monoclinic Sc₃Al₂InN₆ (space group C2/m) was studied in DFT-HSE06, where its calculated E_g (direct) equals 1.962 eV.

Within LAK, cubic Sn₂ScTaO₆ (space group Fm3̄m) is found to have a calculated E_gap of 2.45 eV.

orthorhombic Ba₂YGaS₅ (space group Cmc2₁) ((010)-plane biaxial strain: -1.5%, cell clamped out of plane) was studied in DFT-HSE06, where its calculated E_gap equals 2.79 eV.

orthorhombic MgZnCu (space group Imma) (+1.2% strain applied along the [100] axis) was studied in DFT-r2SCAN, where its DOS within ~0.2 eV of E_F equals 0.218 states/eV per atom.

monoclinic CaZn₃O₄ (space group Cm) was studied in HSE06@PBE, where its calculated E_g (direct) equals 3.067 eV.

Within rigid-ion Morse (force field), orthorhombic Ba₃Ti₂SnO₉ (space group Cmm2) (+1.2% strain applied along the [010] axis) (remark: doubtful) is found to have an energy difference ΔE with respect to the unstrained lattice of 1.419 meV/atom and a σ_uniaxial (tensile > 0) of 2.837 GPa.

hcp iridium was studied in GFN1-xTB (tight binding) (remark: without LO-TO splitting), where its highest optical phonon frequency at Γ equals 104 cm^-1.

Within DFT-PBEsol, monoclinic Li₂VO₃ (space group Cc) is found to have a magnetic moment per atom of 0.17 μ_B/atom.

tetragonal NaLaZr₂O₆ (space group P4/mmm) was studied in MACE-MPA-0+D3(BJ) (machine-learned potential), where its elastic stiffness constant C44 equals 44.48 GPa, its VRH Poisson's ratio equals 0.323, its speed of sound (longitudinal, polycrystalline) equals 7.143 km s⁻¹, its polycrystalline shear wave velocity equals 3.656 km s⁻¹ and its Debye temperature from elastic wave velocities equals 504.1 K.

Within MEAM (force field), Fe4CoNi (space group Pm) (+2.25% shear strain between [100] and [010]) is found to have an energy difference ΔE with respect to the unstrained lattice of 1.087 meV/atom and a τ of 1.336 GPa.

monoclinic PbSi₂CGe₂ (space group Cm) was studied in PET-OMAD-S (machine-learned potential), where its Voigt–Reuss–Hill shear modulus equals 24.63 GPa, its VRH Young's modulus equals 66.60 GPa, its VRH Poisson's ratio equals 0.352, its speed of sound (longitudinal, polycrystalline) equals 4.233 km s⁻¹, its polycrystalline shear wave velocity equals 2.023 km s⁻¹ and its Debye temperature from elastic wave velocities equals 252.3 K.

trigonal FeNi₅ (space group P3̄m1) (-1.2% strain applied along the [0001] axis) was studied in PET-OMat-S (machine-learned potential), where its V/N equals 10.8 Å^3/atom.

monoclinic Cd₂Zn₈S₈TeSe (space group Pm) was studied in DFT-PBEsol, where its m_h* (harmonic average over directions) equals 0.315 m0.

Within PBE+D3, monoclinic Sn₂Si₂CGe₃ (space group Pm) is found to have a calculated E_gap of 0.00 eV.

Within DFT-r2SCAN, tetragonal K₂Cr₄O₉ (space group P4₂/m) is found to have a magnetic moment per atom of 0.00 μ_B/atom.

Ga3AlAs3Sb (space group Amm2) was studied in DFT-PBEsol, where its V/N equals 24.2 Å^3/atom.